Simulation summary

According to r²SCAN, the neutral calcium vacancy (next to 3 Au and 4 Pt) in Ca<sub>2</sub>PtAu (No. 38) (supercell size: 24 atoms, reference: pure elements) has an energy of formation of 3.0 eV.
At the PET-MAD-S 1.6 (machine-learned potential) level, a neutral silver-on-gallium antisite in Sc<sub>2</sub>AgGa (No. 123) (supercell size: 32 atoms, reference: pure elements) shows an energy of formation of 0.6 eV.
At the r2SCAN+SOC level, a neutral tantalum-on-silicon antisite in TaWSi (No. 62) (supercell size: 24 atoms, reference: pure elements) (remark: doubtful: it includes the strain energy of another functional's geometry) shows an energy of formation of 3.5 eV.
At the r²SCAN level, a neutral Ga vacancy (12-fold site) in SrZn3Ga9 (P-1) (26-atom cell, from the pure elements) (remark: doubtful: a label or description may not fit the structure that was computed) shows an energy of formation of 0.0 eV.
According to r2SCAN+D3(BJ), a neutral Zr-on-Ti antisite in ZrTiTe4 (P2/m) (24-atom cell, from the pure elements) has an energy of formation of -0.7 eV.
At the PET-MAD-S 1.6 (machine-learned potential) level, the neutral palladium vacancy (11-fold site) in Pd<sub>6</sub>Sb<sub>2</sub>P (No. 157) (supercell size: 27 atoms, reference: pure elements) shows an energy of formation of 0.6 eV.
According to r2SCAN+rVV10, the neutral scandium vacancy (6-fold site) in Sc<sub>2</sub>CoSi<sub>2</sub> (No. 12) (supercell size: 30 atoms, reference: pure elements) has an energy of formation of 3.3 eV.
At the GGA-PBEsol level, the neutral selenium vacancy in ThSiSe (No. 139) (supercell size: 30 atoms, reference: pure elements) shows an energy of formation of 3.9 eV.
According to r²SCAN, the neutral boron interstitial in LaAl<sub>4</sub> (No. 139) (La-rich limit, 25-atom supercell) has an energy of formation of 1.9 eV.
According to GGA-PBEsol, the neutral oxygen vacancy (site 2 of 3) in BaV<sub>2</sub>O<sub>6</sub> (No. 12) (supercell size: 27 atoms, reference: pure elements) has an energy of formation of 4.4 eV.
According to optB88-vdW, the neutral molybdenum vacancy (next to 3 S and 3 Se) in Mo<sub>2</sub>SSe<sub>2</sub>Te (No. 31) (supercell size: 24 atoms, reference: pure elements) (remark: doubtful: it includes the strain energy of another functional's geometry) has an energy of formation of 5.0 eV.
At the r²SCAN level, the neutral iron vacancy in Sr<sub>2</sub>RuFeO<sub>6</sub> (No. 12) (supercell size: 40 atoms, reference: pure elements) shows an energy of formation of 5.9 eV.
According to PET-MAD-S 1.6 (machine-learned potential), a neutral H interstitial in Pd5Sn (R32) (24-atom cell, Sn-rich) has an energy of formation of 0.0 eV.
At the MACE-MPA-0 (machine-learned potential) level, the neutral manganese vacancy in MgMnSn<sub>4</sub> (No. 69) (supercell size: 24 atoms, reference: pure elements) shows an energy of formation of 0.4 eV.
According to rVV10, the neutral lithium interstitial in Pt<sub>3</sub>SeS<sub>3</sub>Te<sub>2</sub> (No. 156) (supercell size: 36 atoms, reference: pure elements) has an energy of formation of -0.9 eV.
At the r²SCAN level, a neutral Y vacancy in Y2ZnIn (Fm-3m) (32-atom cell, from the pure elements) shows an energy of formation of 2.1 eV.
According to LDA, a neutral selenium self-interstitial in NaCr<sub>5</sub>Se<sub>8</sub> (No. 12) (supercell size: 28 atoms, reference: pure elements) (remark: doubtful: it includes the strain energy of another functional's geometry) has an energy of formation of 0.6 eV.
According to HSE, the neutral boron vacancy in K<sub>3</sub>BP<sub>2</sub> (No. 15) (supercell size: 24 atoms, reference: pure elements) has an energy of formation of 1.1 eV.
According to LAK, a neutral As-on-Ag antisite in Li2CaAg2As2 (R-3m) (28-atom cell, from the pure elements) (remark: doubtful: it includes the strain energy of another functional's geometry) has an energy of formation of 1.2 eV.
According to PBEsol+D3(BJ), a neutral zinc-on-gold antisite in RbAuZnS<sub>2</sub> (No. 67) (supercell size: 30 atoms, reference: pure elements) (remark: doubtful: it includes the strain energy of another functional's geometry) has an energy of formation of 0.9 eV.
At the r2SCAN+SOC level, a neutral tungsten-on-tantalum antisite (3-fold site) in Ta<sub>2</sub>NbWC<sub>3</sub> (No. 160) (supercell size: 28 atoms, reference: pure elements) (remark: doubtful: it includes the strain energy of another functional's geometry) shows an energy of formation of 1.0 eV.
At the r²SCAN level, the neutral gallium vacancy (site 1 of 2) in InGa<sub>4</sub>Te<sub>7</sub> (No. 31) (supercell size: 24 atoms, reference: pure elements) shows an energy of formation of 1.9 eV.
At the N12 level, a neutral Mn vacancy (site 2 of 2) in Mn (P63/mmc) (36-atom cell, from the pure elements) (remark: doubtful: it includes the strain energy of another functional's geometry) shows an energy of formation of 2.6 eV.
According to r²SCAN, the neutral cadmium vacancy (site 2 of 2) in Cd<sub>3</sub>S<sub>2</sub>Se (No. 71) (supercell size: 30 atoms, reference: pure elements) has an energy of formation of 3.0 eV.
According to r²SCAN, a neutral V vacancy (site 2 of 2) in V4W3 (I4/mmm) (35-atom cell, V-rich) has an energy of formation of 3.6 eV.
According to HSE, a neutral tin-on-germanium antisite (site 14 of 15) in SnGe<sub>15</sub> (No. 8) (Sn-rich limit, 48-atom supercell) (remark: doubtful: it includes the strain energy of another functional's geometry) has an energy of formation of 0.2 eV.
According to r²SCAN, a neutral gold-on-zirconium antisite in Zr<sub>4</sub>AuGa (No. 124) (supercell size: 24 atoms, reference: pure elements) has an energy of formation of 0.1 eV.
At the r²SCAN level, a neutral copper-on-gold antisite in LaAuCu<sub>4</sub> (No. 216) (supercell size: 24 atoms, reference: pure elements) shows an energy of formation of 1.1 eV.
At the mBEEF level, the neutral nitrogen vacancy in alpha-LiMgN (No. 216) (supercell size: 48 atoms, reference: pure elements) shows an energy of formation of 5.2 eV.
At the LDA level, the neutral yttrium vacancy (site 1 of 2) in Y<sub>2</sub>ScInN<sub>4</sub> (No. 12) (supercell size: 32 atoms, reference: pure elements) (remark: doubtful: it includes the strain energy of another functional's geometry) shows an energy of formation of 9.7 eV.
According to GGA-PBEsol, a neutral In-on-Sb antisite in In2AsSb (Pmc21) (32-atom cell, from the pure elements) has an energy of formation of 1.4 eV.
According to r2SCAN+D3(BJ), the neutral oxygen vacancy (site 2 of 6) in La<sub>3</sub>LuO<sub>6</sub> (No. 6) (supercell size: 30 atoms, reference: pure elements) has an energy of formation of 7.1 eV.